Computed values

When NiCo₂TiSi₂ (Pmn2₁) is calculated with r²SCAN, the ΔEf is -0.53 eV per atom. When the (100) surface of Zr2N2O (I4/mmm) (10.0 Å film) is calculated with vdW-DF2, the E_vac − E_CBM is 2.93 eV. We ran PBEsol on the (110) facet of FeCo (Pm-3m) (thickness t = 7.9 Å) and found that its density of states within about 0.2 eV of the Fermi energy is 0.701 states/eV per atom, its spin polarization near EF is -56.51 % and its maximum local spin moment is 2.822 Bohr magnetons. We ran r2SCAN+rVV10 on Re_Ni in NiSi₂ (Fm-3m) (1 out of 8) and found that its density of states within about 0.4 eV of the Fermi energy is 0.239 states/eV per atom. We ran HSE12 on a neutral O vacancy in Ba2CuO2F2 (I4/mmm) (35-atom cell) and found that its density of states within about 0.4 eV of the Fermi energy is 0.064 states/eV per atom. When Al_Pd in PdFr₂F₄ (P4/mmm) (1 out of 4) is calculated with r²SCAN, the net μ_spin per cell is 1 Bohr magnetons and the maximum local spin moment is 0.395 Bohr magnetons. When In5Al2SiSb6 (P1) (far pair) is calculated with PBEsol (remark: doubtful: the reference from which the result counts may be unsound), the pairwise interaction energy ΔE_int (positive = repulsive) is 0.111 eV. We ran HSE06 on a slab model of the (100) surface of AlAgO₂ (roughly 11 angstroms thick) and found that its calculated band-gap energy is 1.79 eV. We ran N12 on a neutral H vacancy (site 1 of 2) in HfSeH2 (R3m) (32-atom cell) (remark: doubtful) and found that its net μ_spin per cell is 0.144 Bohr magnetons and its maximum local spin moment is 0.017 Bohr magnetons. We ran HSE06+D3(BJ) on In substituting for Sn (site 2 of 3) in Sn3PtS5Se3 (P3m1) (1 in 9) and found that its calculated largest eigenvalue gap in the neighborhood of the Fermi level is 0.998 eV and its calculated gap between the highest occupied and lowest unoccupied levels is 0.000 eV. When Ga_Si (next to 6 Ti and 3 Zr) in TiZrSi (P31m) (1 out of 9) is calculated with PBEsol, the density of states within about 0.4 eV of the Fermi energy is 0.865 states/eV per atom. We ran WC on Ti₄C₃S (P6₃/mmc) and found that its density of states within about 0.4 eV of the Fermi energy is 0.278 states/eV per atom. When Pb_Bi in BiZrHf (Pnma) (1 out of 8) is calculated with r²SCAN, the cell parameter a is 7.512 Å, the lattice constant b is 3.963 Å, the lattice constant c is 9.472 Å, the ⟨d⟩ from the doped site to its 9 NNs is 3.041 Å and the atomic volume change ΔΩ/Ω0 is -0.013 %. We ran HSE06 on the (100) facet of AuCo₂Zr₂ (P4/mbm) (thickness t = 3.4 Å) (remark: doubtful: it includes the strain energy of another functional's geometry) and found that its specific surface energy is 1.26 J m-2. When Cd substituting for Ag in Pd5Au2Ag (Pbam) (1 in 4) is calculated with PET-OMat-S (machine-learned potential), the energy of substitution is -0.88 eV. We ran PBEsol on Ti6In2O (P-3m1) and found that its ΔEf is -0.81 eV per atom. We ran HSE12s on the (100) surface of Co3Ni (Pmmn) (6.0 Å film) (remark: doubtful: the cells may be in different spin or electronic states, so their differences needn't come from the stated change) and found that its density of states within about 0.2 eV of the Fermi energy is 0.218 states/eV per atom, its spin polarization near EF is 9.19 % and its maximum local spin moment is 2.351 Bohr magnetons. When the (110) surface of TiTaNbRu3 (P4mm) (8.6 Å film) is calculated with PBEsol (remark: doubtful), the density of states within about 0.2 eV of the Fermi energy is 0.876 states/eV per atom. When a slab model of the (010) surface of Co₅Fe (~10 Å thick, outermost Co replaced by Ni) is calculated with HSE06, the total magnetic moment per atom is 1.72 μB per atom. When Al₂InB₂As₅ (P1) is calculated with r²SCAN, the cell parameter a is 3.788 Å, the lattice constant b is 5.380 Å and the lattice constant c is 10.26 Å. When Pt₈Zr (C2/m) is calculated with GFN1-xTB (tight binding), the V/N is 18.0 Å³ per atom. When Sc_Gd in M'-type TaGdO₄ (1 out of 4) is calculated with HSE06, the calculated largest eigenvalue gap in the neighborhood of the Fermi level is 5.642 eV, the calculated gap between the highest occupied and lowest unoccupied levels is 5.642 eV, the net μ_spin per cell is 21 Bohr magnetons and the maximum local spin moment is 6.842 Bohr magnetons. When Pb_Al (next to 6 Al, 2 Cu and 6 Ru) in Al₆CuRu₅ (C2/m) (1 out of 12) is calculated with r²SCAN, the energy of substitution is 3.18 eV. We ran PBEsol on Cs2SiH6 (Fm-3m) (remark: without LO-TO splitting) and found that its maximum zone-center phonon frequency (no LO-TO splitting) is 1745 1/cm. We ran HSE06 on the (11-20) facet of SnZnIrSr (R3m) (thickness t = 8.8 Å) (remark: doubtful: it includes the strain energy of another functional's geometry) and found that its specific surface energy is 0.92 J m-2. We ran r²SCAN on the (10-10) facet of SnPbSSe (R-3m) (thickness t = 4.8 Å) and found that its mean nearest-neighbor separation is 2.677 Å, its film thickness (nucleus to nucleus) is 3.978 Å and its shortest interatomic distance d_min is 2.555 Å. When the (10-10) surface of Zr3Ni4Si2 (P-62m) (5.4 Å film) is calculated with r2SCAN+rVV10, the density of states within about 0.2 eV of the Fermi energy is 0.944 states/eV per atom. When a slab model of the (110) surface of NbTiO₄ (t_film ≈ 7 Å, surface ∥ parent {100}_tet) is calculated with LDA, the work function φ is 4.85 eV. When ordered Sc₀.₅In₁.₅TiZnN (Fmmm) is calculated with PBEsol, the density of states within about 0.4 eV of the Fermi energy is 0.646 states/eV per atom. We ran PBEsol on a neutral He interstitial in Ta2NbMoB4 (Amm2) (24-atom cell) and found that its density of states within about 0.4 eV of the Fermi energy is 0.347 states/eV per atom. We ran PET-OMat-S (machine-learned potential) on Br substituting for S (site 1 of 7) in Mo2V2S7Se (P1) (1 in 14) (remark: doubtful: it includes the strain energy of another functional's geometry) and found that its energy of substitution is 0.06 eV. When Ni_Zn in chalcopyrite ZnSiP₂ (I-42d) (1 out of 8) is calculated with PBEsol (remark: doubtful: the moment doesn't fit the electron count, so bands are partly filled on this k-mesh), the net μ_spin per cell is 1.331 Bohr magnetons and the maximum local spin moment is 0.538 Bohr magnetons.